Simulation summary

lutetium scandium indium oxide Lu2ScInO (space group P4/mmm, #123), on the lattice of Y2ScInO by optB88-vdW → DOS near EF (about ±0.2 eV) 0.802 states/eV per atom
vanadium selenide VSe (space group P-6m2, #187) by PBEsol+SOC → DOS near EF (about ±0.2 eV) 0.862 states/eV per atom, average vF 3.083 10⁵ m/s
titanium gallium phosphide Ti2GaP (space group Cmcm, #63), on the lattice of Zr2GaP by r2SCAN+SOC → DOS near EF (about ±0.2 eV) 0.708 states/eV per atom
Nb (space group Fddd, #70), at 6 GPa by hybrid DFT (HSE06) → DOS near EF (about ±0.2 eV) 0.870 states/eV per atom, average vF 6.604 10⁵ m/s
hafnium molybdenum nitride HfMo2N2 (space group Immm, #71), on the lattice of HfTi2N2 by HISS+SOC → DOS near EF (about ±0.2 eV) 0.291 states/eV per atom
Ir-Au compound IrAu2 (space group I4/mmm, #139) by MS0 → DOS near EF (about ±0.2 eV) 1.078 states/eV per atom, average vF 3.327 10⁵ m/s, DOS spin polarization near EF -0.89 %, largest local spin magnetic moment μ_spin 0.149 μ_B
tin germanide Sn3Ge5 (space group Cm, #8), +3% biaxial strain in the (001) plane, other dimensions held by N12 → DOS near EF (about ±0.2 eV) 0.073 states/eV per atom
orthorhombic P2W, +1% biaxial strain in the (001) plane by MS-B86bl → DOS near EF (about ±0.2 eV) 0.188 states/eV per atom, strain-induced change in total energy 3.726 meV/atom, average of the two in-plane principal stresses (tension taken as positive) 4.087 GPa
Zr3VO (space group Pm-3m) by DFT (LDA) → DOS near EF (about ±0.2 eV) 0.921 states/eV per atom
zinc indium nitride Zn2InN (space group P6_3/mmc, #194) by DFT (r2SCAN) → DOS near EF (about ±0.2 eV) 0.352 states/eV per atom
zirconium oxide Zr2O (space group P-31m, #162) by rev-vdW-DF2 → DOS near EF (about ±0.2 eV) 0.465 states/eV per atom
Cu-In-Pd compound CuInPd (space group P2_1/m, #11) by r2SCAN+SOC → DOS near EF (about ±0.2 eV) 0.262 states/eV per atom
niobium chromium carbide NbCr2C2 (space group R-3m, #166) by AM05 → DOS near EF (about ±0.2 eV) 0.921 states/eV per atom
Pd-Pt-Sn compound Pd2PtSn (space group P4/mmm, #123), -4.5% biaxial strain in the (001) plane by vdW-DF2 → DOS near EF (about ±0.2 eV) 0.195 states/eV per atom, average vF 2.975 10⁵ m/s, strain-induced change in total energy 41.94 meV/atom, average of the two in-plane principal stresses (tension taken as positive) -8.752 GPa
iron copper sulfide FeCu4S4 (space group I-42m, #121), +3% uniaxial strain along [001], other dimensions held by DFT (LDA) → DOS near EF (about ±0.2 eV) 0.396 states/eV per atom, DOS spin polarization near EF 77.01 %, largest local spin magnetic moment μ_spin 2.901 μ_B
Ta-Ru compound Ta3Ru (space group P4/mmm, #123) by LDA+SOC → DOS near EF (about ±0.2 eV) 0.493 states/eV per atom, average vF 5.055 10⁵ m/s